When GeIn6N8Zn in No. 111 (constrained to the Sc6ZnGeN8 lattice) is calculated with r2SCAN+D3(BJ), the calculated VBM–CBM gap is 0.19 eV.

We ran HSE06 on KNa2P in No. 59 ((001) in-plane biaxial strain of +1.5%) and found that its mean atomic volume is 28.4 A^3/atom.